Calculations on Bi4 O1 S3 Te2 (C222) with DFT (r2SCAN) yield a formation energy per atom of -0.29 eV atom⁻¹. With PET-MAD-S 1.6 (machine-learned potential), we obtain for In1 Pt2 Y2 (P4/mbm) a formation energy per atom of -1.20 eV atom⁻¹. Calculations on Hf1 In2 Pd12 Zr1 (I4/mmm) with r2SCAN+SOC (remark: doubtful: it includes the strain energy of another functional's geometry) yield a formation energy per atom of -0.72 eV atom⁻¹. Calculations on Al2 Bi8 In1 Pb1 Sr4 (Pmm2) with DFT-PBEsol yield a formation energy per atom of -0.41 eV atom⁻¹. With DFT-PBEsol, we obtain for In2 Lu5 O1 Sc1 (I4mm) a formation energy per atom of -0.90 eV atom⁻¹. With DFT (r2SCAN), we obtain for Co1 Ge1 Pd2 Sb7 (P1) a formation energy per atom of -0.07 eV atom⁻¹. Calculations on a freestanding sheet of Sc2 Se3 (R-3m) (1-layer) with rVV10 yield a formation energy per atom of -1.58 eV atom⁻¹. With DFT (r2SCAN), we obtain for Pt5 Ta4 Zn1 (P4/mmm) a formation energy per atom of -0.68 eV atom⁻¹. Calculations on Bi2 O2 Sr2 Te3 (C2/m) with DFT (r2SCAN) yield a formation energy per atom of -1.53 eV atom⁻¹. With PET-OMat-S (machine-learned potential), we obtain for As2 N1 Ni2 Sr2 (C2/m) a formation energy per atom of -0.67 eV atom⁻¹. Calculations on CsRb2Ag3As2 (R-3m) with hybrid DFT (HSE06) yield a formation energy per atom of -0.42 eV atom⁻¹. With DFT (r2SCAN), we obtain for Ru4 Ti3 W1 (R-3m) a formation energy per atom of -0.55 eV atom⁻¹.